- tetragonal Li$_{2}$Au$_{5}$Cd [I4/mmm]: DFT-r2SCAN formation energy -0.4 eV/atom
- triclinic C$_{15}$H$_{12}$ClNO$_{5}$ [P$\bar{1}$]: r2SCAN+rVV10 formation energy -0.2 eV/atom
- monoclinic BaBi$_{2}$CoO$_{2}$(PO$_{4}$)$_{2}$ [P2$_{1}$/c]: r2SCAN+U formation energy -2.3 eV/atom
- monoclinic UCCl [C2/m]: r2SCAN+rVV10 formation energy -1.2 eV/atom
- orthorhombic TiInBi [Ima2]: DFT-r2SCAN formation energy -0.1 eV/atom
- monoclinic FeNiGe [P2$_{1}$/m]: DFT-r2SCAN formation energy -0.1 eV/atom
- tetragonal NbPd$_{9}$Bi$_{2}$ [P4/mmm]: DFT-r2SCAN formation energy -0.3 eV/atom
- rhombohedral Y$_{8}$P$_{3}$Te$_{3}$S [R$\bar{3}$m]: r2SCAN+rVV10 formation energy -1.7 eV/atom
- monoclinic NaAsTe$_{2}$ [C2]: r2SCAN+rVV10 formation energy -0.4 eV/atom
- tetragonal Sr$_{2}$Ag$_{3}$In$_{4}$Ga [P$\bar{4}$m2]: DFT-r2SCAN formation energy -0.4 eV/atom
- Rb2Cu2HfSe4 [C2/m]: r2SCAN+rVV10 formation energy -1.1 eV/atom
- monoclinic Pd$_{8}$Ga$_{2}$As [C2/m]: DFT-r2SCAN formation energy -0.5 eV/atom
- tetragonal Cs$_{2}$CaMgP$_{2}$ [P$\bar{4}$m2]: r2SCAN+rVV10 formation energy -0.9 eV/atom
- Y12Si5S28 [P1]: DFT-r2SCAN formation energy -1.8 eV/atom
- triclinic SrLa$_{2}$Co$_{3}$O$_{9}$ [P1]: r2SCAN+U formation energy -2.3 eV/atom
- tetragonal Ca$_{2}$AgZn$_{3}$Al$_{4}$ [P$\bar{4}$m2]: DFT-r2SCAN formation energy -0.3 eV/atom
- triclinic C$_{13}$H$_{8}$Co$_{2}$MoO$_{7}$ [P$\bar{1}$]: r2SCAN+rVV10 formation energy -0.4 eV/atom
- monoclinic Sr$_{10}$In$_{2}$N$_{3}$ [C2/m]: r2SCAN+rVV10 formation energy -0.6 eV/atom
- cubic TaV$_{4}$W [F$\bar{4}$3m]: DFT-r2SCAN formation energy -0.1 eV/atom
- rhombohedral Ho$_{3}$YIn$_{4}$Te$_{8}$ [R$\bar{3}$m]: r2SCAN+rVV10 formation energy -1.1 eV/atom
- orthorhombic TiNb$_{14}$Cr [Cmmm]: DFT-r2SCAN formation energy 0.0 eV/atom
- cubic Fr$_{2}$AgSbBr$_{6}$ [Fm$\bar{3}$m]: r2SCAN+rVV10 formation energy -1.2 eV/atom
- tetragonal neptunium diarsenide (NpAs$_{2}$) [P4/nmm]: DFT-r2SCAN formation energy -0.9 eV/atom
- YbPdGe [Imm2]: DFT-r2SCAN formation energy -0.9 eV/atom
- BaAu2GaGe [P4/nmm]: DFT-r2SCAN formation energy -0.6 eV/atom
- hexagonal Sr$_{5}$Ga$_{5}$Sn [P$\bar{6}$m2]: DFT-r2SCAN formation energy -0.6 eV/atom
- tetragonal RbBa$_{2}$BiO [P4/mmm]: r2SCAN+rVV10 formation energy -1.7 eV/atom
- TlInNpCl6 [P42nm]: r2SCAN+U formation energy -1.7 eV/atom
- monoclinic lithium indium phosphate (Li$_{3}$In$_{2}$(PO$_{4}$)$_{3}$) [P2$_{1}$/c]: DFT-r2SCAN formation energy -2.4 eV/atom
- tetragonal Sr$_{2}$ScAg$_{3}$Sb$_{4}$ [P$\bar{4}$m2]: r2SCAN+rVV10 formation energy -0.6 eV/atom
- rhombohedral Mg$_{4}$ZnSn [R$\bar{3}$m]: DFT-r2SCAN formation energy -0.1 eV/atom
- tetragonal SrMgSi [P4/nmm]: DFT-r2SCAN formation energy -0.5 eV/atom